formula	symmetry	system	functional	remark	result
CuCd6InO8	P-42m	Ga substituting for Cd (site 3 of 3), 1 in 12	r2SCAN	doubtful	spin polarization ratio near the Fermi energy -17.23 %
MgSc4Al5	P4/mmm	(110) slab, 8.9 Å film	HSE12s	-	calculated band-gap energy 0.00 eV
ordered ZnS0.1Te0.9	P1	neutral Te vacancy defect (Vac(Te)) (site 5 of 9), 40-atom cell	HSE06	-	average outward displacement of the defect's nearest neighbors -0.108 Å; maximum atomic displacement in the host lattice 0.912 Å
K4FeOsRu2O12	R3m	-	PBEsol	doubtful	calculated band-gap energy 0.00 eV
V6FeIr	Pm-3	-	r2SCAN	-	unit cell dimension a 4.691 Å
La6In2Au10Ag3Ga9	C2	middle pair	r2SCAN	-	mean density of states in a window of roughly ±0.4 eV centred on E_F 0.494 states/eV per atom
HfAsP	P4/nmm	-	LDA	-	mean density of states in a window of roughly ±0.2 eV centred on E_F 0.345 states/eV per atom
Mn3Ge	P63/mmc	Ag dopant on a Ge site (Ag(Ge)), 25% Ag	PBEsol	-	unit cell dimension a 5.103 Å; c-axis length 4.100 Å; avg. dopant–NN distance (12 neighbors) 2.571 Å; relative change in volume per atom 0.606 %
ordered InP0.75As0.25	R3m	(11-20) slab, 10.5 Å film	PBEsol	-	ionization potential 5.10 eV
HfTi2Te6	-	neutral Hf vacancy defect (Vac(Hf)) in a sheet, 36-atom cell	HLE17	-	work function φ 6.31 eV
Zr6Fe3Al8Ni	P-1	far pair	r2SCAN	not the ground state	shortest Ni–Ni distance 5.114 Å
MgHfAs2	-	(11-20) thin film, about 8 Å thick (on the ordered crystal's own axes)	PBEsol	-	work function φ 4.33 eV